Calculations on PtRh₃V₂ (space group Cmmm) (strained +4.5% in shear between [010] and [001]) with PBEsol yield a density of states within about 0.2 eV of the Fermi level of 0.974 states/eV per atom, an energy relative to the unstrained cell of 12.58 meV/atom and a shear stress of 6.666 GPa. With AM05, we obtain for BCCu₂In₂Rh₄ (space group I4/mmm) (strained +2.25% in shear between [110] and [001]) a density of states within about 0.2 eV of the Fermi level of 0.332 states/eV per atom. With r²SCAN+rVV10, we obtain for titanium triselenide (TiSe₃) (space group Cmcm) (at the lattice parameters of TiS₃) a density of states within about 0.2 eV of the Fermi level of 0.219 states/eV per atom. Calculations on In₂O₆PdSn (space group R3) with PBEsol yield a density of states within about 0.2 eV of the Fermi level of 0.562 states/eV per atom. Calculations on Nb₃Pb₂Ti₃ (space group R32) with HSE06 yield a density of states within about 0.2 eV of the Fermi level of 0.571 states/eV per atom, a spin polarisation near the Fermi level of -7.98 % and a largest spin moment on one atom of 0.698 μB. Calculations on Lu3Ru2Zn4 (space group C2/m) (on the lattice of La3Ru2Zn4) with r²SCAN+SOC yield a density of states within about 0.2 eV of the Fermi level of 0.508 states/eV per atom. Calculations on K2PtCl6-type Br₆MoRb₂ with r2SCAN yield a density of states within about 0.2 eV of the Fermi level of 0.627 states/eV per atom, a spin polarisation near the Fermi level of 100 % and a largest spin moment on one atom of 1.560 μB. Calculations on MgTiHgGa (space group Pmmm) with HSE06 yield a density of states within about 0.2 eV of the Fermi level of 0.322 states/eV per atom and a mean Fermi velocity of 6.046 10⁵ m/s. With r²SCAN+rVV10, we obtain for AsS₂Sb₃Se (space group Cm) (remark: doubtful) a density of states within about 0.2 eV of the Fermi level of 0.074 states/eV per atom. With r2SCAN, we obtain for iron monotelluride (FeTe) (space group I4/m) a density of states within about 0.2 eV of the Fermi level of 0.526 states/eV per atom, a spin polarisation near the Fermi level of 20.51 % and a largest spin moment on one atom of 3.040 μB. Measurements on FeTe (P4/nmm) find an ordered moment of 2.3 μB (for Fe, approximate). With r2SCAN, we obtain for TiRu2Al5 (space group P2/m) (on the lattice of TiNi2Al5) a density of states within about 0.2 eV of the Fermi level of 0.669 states/eV per atom. With LDA, we obtain for CoIrRu (space group P3m1) a density of states within about 0.2 eV of the Fermi level of 1.125 states/eV per atom, a spin polarisation near the Fermi level of 3.72 % and a largest spin moment on one atom of 1.328 μB.